Within ωB97M-V//ωB97X-D3(BJ), the reactant complex of the gas-phase reaction HfCpCl3 + Si(OH)3(Si(OH)3) → Hf(Si(OH)3)CpCl2 + SiCl(OH)3 (singlet; second reactant: a molecular model of an oxygen vacancy, which is an Si-Si bond; surface modeled: silica) (remark: not checked against measurements) is found to have an enthalpy at 298 K with respect to the infinitely separated reactants of -108.0 kJ mol⁻¹.

solid Co(C6H10)(C5H5) (C6H10 has SMILES C=C(C)C(=C)C) (P21/c phase, molecular solid, 4 formula units in each primitive cell) was studied in rev-vdW-DF2 (remark: this method missed its lab check on differences between like compounds; this functional's sublimation energies depend on the pseudopotentials), where its ΔE$_{sub}$ (static, no vibrations) equals 88.8 kJ mol⁻¹, its ΔH$_{sub}$(298 K) equals 82.7 kJ mol⁻¹, its ΔE (crystal → unrelaxed gas-phase molecules) equals 90.1 kJ mol⁻¹ and its ΔE$_{relax}$ (isolated molecule, crystal geometry → optimized geometry) equals -1.3 kJ mol⁻¹.

Within transition-state theory on HSE06-D3(BJ)//r2SCAN+rVV10 with a ωB97M-V cluster correction, the etch step (*Si)(*SiH)2SiCl + HCl(g) → (*Si)(*SiH)SiCl2 + *SiH2 (HCl breaking the Si-Si chain bond) on Si(110) surface with each topmost Si atom bonded to one H atom (supercell cross-section 1.25 nm²) (remark: r2SCAN+rVV10 missed its lab check on barriers) is found to have a log₁₀ of the barrier-crossing rate (s⁻¹ per free site) from the gas phase at 25 °C and 1 Torr of -30.8, a log₁₀ of the barrier-crossing rate (s⁻¹ per free site) from the gas phase at 250 °C and 1 Torr of -16.2, a log₁₀ of the barrier-crossing rate (s⁻¹ per free site) from the gas phase at 600 °C and 1 Torr of -8.4, a log10 k (k in s⁻¹, reaction from the adsorbed state, 25 °C) of -24.4 and a log10 k (k in s⁻¹, reaction from the adsorbed state, 250 °C) of -8.8.

benzene adsorbed on amorphous SiO2 with 4.1 F per nm² (molecular adsorbate, areal density 0.69 nm⁻²) was studied in HSE06-D3//r2SCAN+rVV10 (remark: not checked against measurements; one small patch, and a learned potential made the glass; the surface is metastable, as it has a lower form), where its adsorbate binding energy E$_b$ (more negative = stronger binding) equals -0.63 eV.

Within HSE06 on r2SCAN geometries, an O atom (neighbours Ga at 1.85 Å (which has 3 O), Ga at 1.97 Å (6 O), Zn at 2.02 Å (4 O), Zn at 2.12 Å (4 O); 3.33 Å from the defect) at an O vacancy holding one H (charge 0; as H on metal; the missing O was bonded to 2 Ga and 1 Zn; nearest metals Zn at 1.9 Å, Ga at 2.0 Å, Ga at 2.0 Å, Zn at 2.5 Å and Ga at 3.3 Å) in Ga-Zn-O in the amorphous phase (Ga:Zn at. ratio 1:2) (remark: not checked against measurements; a learned potential made the glass; it may ionize in a larger cell; this form is never the stable one in HSE06) is found to have a ¹⁷O Fermi contact term of -45.6 MHz, a smallest-magnitude ¹⁷O A-tensor principal component of -36.0 MHz, a principal ¹⁷O HFCC (middle in magnitude) of -36.2 MHz and a largest-magnitude principal value of the ¹⁷O hyperfine tensor of -64.6 MHz.

Within harmonic transition-state theory on RPBE//rev-vdW-DF2, loss of a C atom from COH* to the Co/Si-terminated CoSi(100) surface, leaving OH* + C* is found to have a log10 of the forward rate coefficient in s⁻¹ at 200 °C of 0.0, a log10 of the forward rate coefficient in s⁻¹ at 300 °C of 2.2 and a log10 of the forward rate coefficient in s⁻¹ at 400 °C of 3.8.

Within HSE06 on r2SCAN geometries, the 99 O atoms in amorphous oxide with a metal composition of In:Ga:Zn = 1:2:1 (quenched structure 3, no defects) (remark: such values missed their lab check; a learned potential made the glass) is found to have an average absolute nuclear quadrupole coupling constant C_Q of ¹⁷O across all sites of 4.17 MHz, an average magnitude of C_Q(¹⁷O) for the 61 O atoms bonded to 3 metals of 5.07 MHz and an average magnitude of C_Q(¹⁷O) for the 38 O atoms bonded to 4 metals of 2.73 MHz.

Within rev-vdW-DF2, the dissociation of adsorbed NH$_3$ into adsorbed NH$_2$ and H on F-precovered Ir(111) (13.6 F atoms per nm²) (cell cross-section 1.03 nm^2) is found to have a transition-state N–H bond length for the bond being broken of 1.68 Å, a ν‡ (magnitude of the imaginary frequency, fixed slab) of 1034 1/cm, a net adsorbate charge at the transition state from Bader analysis of 0.21 e and a ΔE$_{ZPE}$‡ for the forward reaction of -0.25 eV.

Within r2SCAN+rVV10, SiCl4 adsorbed on AlN(0001), with NH2 on three in four of the top Al atoms and NH3 on the rest (coverage 1.00 per nm², intact) (remark: the slab has an unscreened polarization field; at best metastable, as a reacted form is lower in r2SCAN+rVV10) is found to have a sum of the net atomic Bader charges over the adsorbate of 0.00 e and a shift in the local vacuum level above the surface upon adsorption of -0.03 eV.

the Al(N(CH$_3$)$_2$)3Cl surface species on the (Al,Rh)-terminated RhAl(110) facet was studied in rev-vdW-DF2 (remark: this method missed its lab check), where its ΔE$_f$ (vs. Al(s), CH$_4$(g), NH$_3$(g), HCl(g), H$_2$(g)) equals 1.22 eV.

Within r2SCAN-D4//PBE0-D3(BJ), the gas-phase reaction AlF3 + NH3 → AlF2(NH2) + HF (remark: not checked against measurements) is found to have a molar enthalpy of reaction, Δ_rH_m, at 298 K of 76.0 kJ mol⁻¹.

Within binary-encounter-Bethe (BEB) theory on Hartree-Fock orbitals with an ωB97M-V threshold, gaseous AlHEt2 (name: diethylhydridoaluminium) (remark: not checked against measurements) is found to have a total cross section for ionization by electron impact at 70 eV of 14.9 Å², a total cross section for ionization by electron impact at 100 eV of 14.3 Å², a total cross section for ionization by electron impact at 200 eV of 11.0 Å², a total cross section for ionization by electron impact at 500 eV of 6.30 Å² and a total cross section for ionization by electron impact at 1000 eV of 3.78 Å².

Within ωB97X-D3(BJ), gaseous HSO2 (name: hydridodioxosulfur) is found to have a S Hirshfeld charge of 0.44 e, a Hirshfeld partial charge on each oxygen atom of -0.27 e, a H Hirshfeld charge of 0.10 e, a Hirshfeld spin population on the S atom of 0.41, an unpaired spin population on each oxygen from Hirshfeld analysis of 0.24 and a Hirshfeld spin population on the H atom of 0.10.

Within r2SCAN, an In atom (bonded to 6 O; to 5 O without the defect; 2.10 Å from the defect) at an O vacancy (charge +2; the missing O was bonded to 3 In and 1 Zn; nearest metals Zn at 1.9 Å, In at 2.1 Å, In at 2.4 Å, In at 2.9 Å and In at 3.3 Å) in In-Zn-O in the amorphous phase (In:Zn at. ratio 2:1) (remark: such values missed their lab check, which had only other elements; a learned potential made the glass; includes a lasting rearrangement of the glass) is found to have a ¹¹⁵In quadrupolar coupling constant C_Q of -58 MHz and an asymmetry parameter η of the electric field gradient tensor of 0.51.

V_O near the a-HfO$_2$/a-InGa$_3$Zn$_2$O$_8$ interface (2.6 Å into the amorphous InGa3Zn2O8 from interface 2, total charge +1, reaction: H in the O vacancy → the vacancy + H on a nearby anion) was studied in HSE06 (remark: one path at one site in one model; not checked against measurements), where its E$_{TS}$ − E$_{IS}$ equals 1.48 eV.

Within HSE06 at r2SCAN's lattice, a Si-for-Ga substitution (Si$_{Ga}$) in wurtzite GaN (charge +1, C3v symmetry, local vibrational mode: the highest of 5, 2-fold degenerate) (remark: may lie within the host's longitudinal optical band) is found to have a harmonic frequency ω of 784 1/cm.

A Si dangling bond (backed by two Si and one O) (charge 0; spin moment 1 μB; 0.8 Å into the Si from the interface; nearest its centre are Si at 0.0 Å, O at 1.6 Å and Si at 2.3 Å) in a stack of SiO$_2$ on (001) silicon (model 3) was studied in PBEsol on HSE06 geometries (remark: atoms' shifts narrowly missed their lab check; one small model of the interface), where its defect-induced Si 2p core-level binding-energy shift without final-state effects, for an individual atom 0.0 Å from the defect centre equals 0.31 eV, its defect-induced O 1s core-level binding-energy shift without final-state effects, for an individual atom 1.6 Å from the defect centre equals 0.20 eV, its initial-state Si 2p core-level shift (CLS) in binding energy due to the defect for a single atom at 2.3 Å from its centre (lower in value of 2 inequivalent sites there) equals 0.00 eV, its initial-state Si 2p BE shift due to the defect for the atom with the higher of 2 distinct values 2.3 Å from its center equals 0.14 eV, its defect-induced O 1s core-level binding-energy shift without final-state effects, for an individual atom 3.1 Å from the defect centre equals 0.08 eV and its defect-induced Si 2p core-level binding-energy shift without final-state effects, for an individual atom 3.2 Å from the defect centre equals 0.06 eV.

An O atom (neighbours Zn at 1.88 Å (which has 4 O), Zn at 1.98 Å (3 O), Zn at 2.04 Å (4 O), In at 2.49 Å (6 O); 2.61 Å from the defect) at an O vacancy holding one H (charge +1; as H on metal; the missing O was bonded to 1 In and 3 Zn; nearest metals Zn at 1.8 Å, Zn at 2.0 Å, In at 2.2 Å, Zn at 2.6 Å and Ga at 3.3 Å) in InGaZnO$_4$ in the amorphous phase was studied in HSE06 ΔSCF on r2SCAN geometries (remark: not checked against measurements; a learned potential made the glass; without the cell's charged background, about 0.2 eV higher per unit of positive charge), where its XPS chemical shift ΔE$_b$ of the O 1s level relative to its mean in the defect-free film equals -0.23 eV.

An O–O defect pair (O$_{i}$–O$_{i}$) in 4H-SiC (4H polytype, charge 0, Cs symmetry, local vibrational mode: the 2nd highest of 4) was studied in PBEsol at r2SCAN's lattice, where its harmonic frequency ω equals 1078 1/cm.

Within r2SCAN+rVV10, a top Al atom (originally bonded to 5 F) carrying 2 acac (the surface has 2 F fewer) on glassy AlF$_3$ (1.39 nm^2 surface supercell) (remark: crowded by its periodic images; one site of one small amorphous model) is found to have a QTAIM charge of the Al atom of 2.62 e, a total Bader charge of the ligands of -1.66 e, a displacement of the Al atom toward the vacuum of 0.15 Å, a shortest aluminum–surface bond length of 1.77 Å and a residual coordination number of the Al atom to the surface of 2.

Within r2SCAN-D4//ωB97X-D3(BJ), gaseous Ta(SH) (name: (sulfanyl)tantalum) (remark: not checked against measurements) is found to have an anion VDE of 1.00 eV.

The ligand transfer F* + AlCl(CH3)2 → Cl* + AlF(CH3)2, which hands Cl to a top Zr atom (originally bonded to 5 F and 3 O) on fluorinated monoclinic ZrO2(-111), with 18.0 F per nm² (1.33 nm² cell) was studied in ωB97M-V//r2SCAN+rVV10 (remark: r2SCAN+rVV10 missed its lab check on barriers; a higher saddle may lie on the way; the barrier may be largely the molecule's release from another site; the starting site has a lower form; the surface is metastable, as it has a lower form), where its barrier height measured from the adsorbed state equals 0.75 eV, its relative energy of the transition state, with the separated reactants as zero equals -0.74 eV and its E$_a$,rev (from the adsorbed products) equals 0.72 eV.

substitutional Al on the Zr site with a paired O vacancy at the 180° domain boundary on the (100) plane in polar Pca2₁ ZrO$_2$ (with the tetragonal pattern reversed and the polar layers in register, charge +1, defect at (0, 0, 0) and (-0.25, -0.25, 0.25) of the non-polar parent's cell, 3-fold O site, one defect per 51 Å² of wall) was studied in r2SCAN on r2SCAN+rVV10 geometries (remark: not checked against measurements; the wall slides freely from some places; uncorrected for its images' field, which can attract the wall), where its defect-to-DW binding energy (positive means attraction) equals 0.612 eV.

Within optB88-vdW//rev-vdW-DF2, SiI* dissociation to I* + Si* over Si-terminated Mo$_3$Si(110) (remark: the same calculation in rev-vdW-DF2 missed its lab check; the saddle has no imaginary mode on a rigid slab; the saddle is mainly another motion than the bond's breaking) is found to have an activation energy from the adsorbed reactant of 0.23 eV.

Within RPBE//rev-vdW-DF2, the N$_2$ adsorbate on the Si termination of TiSi(210) (axis convention b < c < a) (remark: the same calculation in rev-vdW-DF2 missed its lab check on binding energies) is found to have a harmonic Gibbs free energy of adsorption at 10 Pa and 200 °C of 0.78 eV, a harmonic Gibbs free energy of adsorption at 10 Pa and 300 °C of 0.99 eV and a harmonic Gibbs free energy of adsorption at 10 Pa and 400 °C of 1.20 eV.

Within RPBE//rev-vdW-DF2, Mo(110) with adsorbed NH$_2$N (remark: the same calculation in rev-vdW-DF2 missed its lab check) is found to have a formation energy relative to NH$_3$(g) and H$_2$(g) of 0.54 eV.

Interstitial C atom at an intrinsic stacking fault (ISF) on (111) in Cu in Fm-3m, #225 was studied in r2SCAN, where its Q$_{Bader}$(C), lowest-energy fault site equals -1.00 e, its nearest-neighbor distance of C at the most stable fault site equals 1.908 Å, its net atomic charge of C from Bader analysis, far from the fault equals -1.01 e, its nearest-neighbor distance of C far from the fault equals 1.905 Å and its relaxation volume far from the fault equals 9.6 Å^3.

the gas-phase ion-pair formation e⁻ + SnCl2Br → SnCl2⁺ + Br⁻ + e⁻ was studied in B2GP-PLYP-D3(BJ)//ωB97X-D3(BJ) (remark: not checked against measurements), where its minimum energy thermochemically required for the reaction at 0 K equals 8.02 eV.

the reaction HCOOH* → HCOO* + H* on Rh(111) precovered with 6.0 CO per nm² (1.01 nm² cell) was studied in rev-vdW-DF2 (remark: this method missed its lab check on clean surfaces' barriers), where its activation energy from the adsorbed reactant equals 0.59 eV and its reverse barrier referenced to the products adsorbed separately equals 0.98 eV.

Ti:HfO$_2$ in the antipolar Pbca phase, 6.25 cation% Ti (epitaxial constraint: polar phase (111), biaxial strain +2%, orientation of lowest energy for this phase, 1 SQS, Hf$_{30}$Ti$_2$O$_{64}$) was studied in HSE06 on r2SCAN+rVV10 geometries (remark: not checked against measurements), where its energy relative to the polar orthorhombic Pca2_1 film equals 10.7 meV per formula unit.

a layer of adsorbed PF$_3$ on Mo/Si-terminated tetragonal MoSi$_2$(110) (cell cross-section 1.25 nm^2) was studied in rev-vdW-DF2, where its eΦ at an adsorbate coverage of 5.6 per nm² equals 5.70 eV and its Δq$_{Bader}$ per adsorbate (mean, negative for electron gain) at 5.6 nm⁻² equals -0.16 e.

Within ωB97M-V//r2SCAN+rVV10, the reaction FC6H4NH2* → FC6H4NH2 at a full inhibitor layer of FC6H4NH2 (bound by FC6H4NH2 + OH* → C6H5NF* + H2O; 3.6 per nm²) on amorphous Al$_2$O$_3$ with 7.2 OH per 100 Å² of surface (simulation cell cross-section 1.11 nm²) (remark: r2SCAN+rVV10 missed its lab check on layers' densities and losses; one patch of a glass that a learned potential made; the slab has a lower form) is found to have a reaction energy ΔE, products fully separated of 1.55 eV.